formula & system & theory & remark & core-level Hf 4f7/2 binding energy (from the vacuum level of the adsorbate-free surface, calibrated to one measured line) [eV] \\
\hline
hydroxylated monoclinic HfO2(-111), with 2.3 terminal OH and 2.3 bridging OH per nm² & surface Hf atom (bonded to 6 O, and to O of the adsorbate; 1.8 Å below the adsorbate-free surface's top heavy atom) beside intact adsorbed COS, coverage 0.76 per nm² & PBEsol ΔSCF on r2SCAN+rVV10 geometries & its lab check passed, but had no case like this; its calibration, in a metal, may not carry over; at best metastable, as a reacted form is lower; less sure for a transition metal in a compound & 21.22 \\